Task: estimate the PBEsol ΔSCF on r²SCAN+rVV10 geometries result for a C atom (in C8H23HfN4; bonded to 3 H and N; C-N 1.47 Å; one of 2 alike) of the adsorbed product of the step O-Hf(NEtMe)3* + Me2NNH2 → O-Hf(NEtMe)2(NHNMe2)* + HNEtMe (earlier: Hf(NEtMe)4 binds at O-H and loses NEtMe as HNEtMe) on α-cristobalite SiO2(101) with 4.9 single silanols per nm² (coverage 0.61 per nm²) (remark: its lab check passed, but had no case like this; the product may have lower forms).
Answer: core-level C 1s binding energy (from the vacuum level of the adsorbate-free surface, calibrated to one measured line) 291.17 eV

Task: estimate the PBEsol ΔSCF on r²SCAN+rVV10 geometries result for a C atom (in C6H16HfN2; bonded to 3 H and C; C-C 1.53 Å) of the adsorbed product of the step O-H* + O-Hf(NEtMe)3* → (O)2Hf(NEtMe)2* + HNEtMe (earlier: Hf(NEtMe)4 binds at O-H and loses NEtMe as HNEtMe) on hydroxylated (-111) surface of monoclinic HfO2 with 2.3 terminal and 2.3 bridging OH groups per nm² (coverage 0.76 × 10¹⁴ cm⁻²) (remark: its lab check passed, but had no case like this; the product may have lower forms).
Answer: core-level C 1s binding energy (from the vacuum level of the adsorbate-free surface, calibrated to one measured line) 289.49 eV

Q: What does r²SCAN ΔSCF on r²SCAN+rVV10 geometries give for a C atom (bonded to 2 H, C and Ga; one of 3 alike) of intact adsorbed GaEt3 on Ru(0001)-p(2×2)-O (θ = 1/4, hcp sites) (coverage 0.99 × 10¹⁴ cm⁻²) (remark: its lab check passed, but had no case like this; at best metastable, as a reacted form is lower)?
A: The core-level C 1s binding energy (from the Fermi level, calibrated to one measured line) is 283.19 eV.

Task: estimate the PBEsol ΔSCF on r²SCAN+rVV10 geometries result for a C atom (in C2H6N; bonded to 3 H and N; one of 2 alike) of the adsorbed product of the step Hf(NMe2)4 → Hf(NMe2)3* + NMe2* on bare Mo(110) surface (coverage 0.89 × 10¹⁴ cm⁻²) (remark: its lab check passed, but had no case like this; the product may have lower forms).
Answer: core-level C 1s binding energy (from the Fermi level, calibrated to one measured line) 285.35 eV

Q: What does HSE06 ΔSCF on r²SCAN+rVV10 geometries give for a C atom (in C3H8N; bonded to 3 H and N) of the adsorbed product of the step Si-H* + Hf(NEtMe)4 → Si-NEtMe* + HfH(NEtMe)3 on Si(100)-(2×1) with two H atoms per dimer, one at each end (coverage 0.85 × 10¹⁴ cm⁻²) (remark: the product may have lower forms)?
A: The core-level C 1s binding energy (from the vacuum level of the adsorbate-free surface, calibrated to one measured line) is 290.20 eV.

Q: What does PBEsol ΔSCF on r²SCAN+rVV10 geometries give for a C atom (bonded to H, 2 C and Ru, and to Ti of the surface) of intact adsorbed (benzene)(1,3-cyclohexadiene)ruthenium on pristine TiN (100) facet (coverage 0.86 × 10¹⁴ cm⁻²) (remark: its lab check passed, but had no case like this; partly dissociated, with a bond stretched by over 18%)?
A: The core-level C 1s binding energy (from the Fermi level, calibrated to one measured line) is 285.03 eV.